the reaction CHCHCCHCHCHCCH* → CHCHCCHCHCHCC* + H* on Rh(100) / r2SCAN+rVV10//rev-vdW-DF2 (remark: not checked against measurements) / reaction energy for separately adsorbed reactants and products 0.11 eV
bond-breaking step that turns adsorbed SiCl₃CH₃ into adsorbed SiCl₂CH₃ plus chlorine adatom on Co/Si-terminated CoSi₂(110) / optB88-vdW//rev-vdW-DF2 (remark: not checked against measurements) / reaction energy for separately adsorbed reactants and products -0.66 eV